Ta at the Σ9 (114)[1-10] symmetric tilt grain boundary in fcc Ir, substituting for Ir, 0.8 solute atoms per nm²
functional: LAK + Landauer transport
remark: the same calculation in r2SCAN missed its lab check on pure metals' clean boundaries; a lower structure may exist; may not be converged
impurity-induced excess boundary resistance (resistance × area): 0.038 fΩ m²
resistance–area product (RA): 0.608 fΩ m²
average reflection probability R: 55.0 %
Landauer conductance per unit area: 0.9052 ×10¹⁵ S/m²

S at the symmetric Σ9 (114)[11̄0] tilt GB in W (bcc), interstitial, 4.69 solute atoms per nm²
functional: LAK + Landauer transport
remark: the same calculation in r2SCAN missed its lab check on pure metals' clean boundaries; the solute changed the boundary's structure; may not be converged
impurity-induced excess boundary resistance (resistance × area): 0.49 fΩ m²
resistance–area product (RA): 2.03 fΩ m²
average reflection probability R: 60.8 %
Landauer conductance per unit area: 0.2994 ×10¹⁵ S/m²